Calculated properties

## monoclinic Cu8Rb3S6 (C2/m)
r²SCAN results
S p-orbital weight at the Fermi level E_F: 50 %

## orthorhombic Cu4Rb4S5 (Cmmm)
r²SCAN results
S p-orbital weight at the Fermi level E_F: 59 %